an additional F atom in a-MoN (ensemble average over cells, no zero-point contribution) was studied in RPBE on rescaled r2SCAN geometries (remark: not checked against measurements; a most stable site has a host atom moved to another place, and a lower one may have been missed; a learned potential made the glass), where its lowest site solution energy per atom referenced to gaseous F2 equals -2.65 eV.
the bcc Mo(110)/Mo(110) interface with 7.1 × 10¹⁴ N atoms/cm² between the two sides (listed in order from bottom to top, close-packed rows aligned in plane) was studied in r²SCAN (remark: this method missed its lab check; an idealized interface), where its work of separation W_sep at the weakest plane equals 4.11 J m-2.